DFT results

| crystal | case | functional | remark | core-level Ge 3d5/2 binding energy (from the vacuum level of the adsorbate-free surface, calibrated to one measured line) [eV] | core-level Ge 3d5/2 binding-energy shift (relative to the substrate's own line) [eV] |
|---|---|---|---|---|---|
| bare (100)-oriented germanium surface with asymmetric dimers in a primitive (2×2) pattern | surface Ge atom (bonded to 3 Ge, and to Cl of the adsorbate; 0.6 Å below the adsorbate-free surface's top heavy atom) beside intact adsorbed TiCl4, coverage 0.78 × 10¹⁴ cm⁻² | PBEsol ΔSCF on r²SCAN+rVV10 geometries | its lab check passed, but had no case like this; a 3p hole stands in for the 3d one | 34.22 | 0.39 |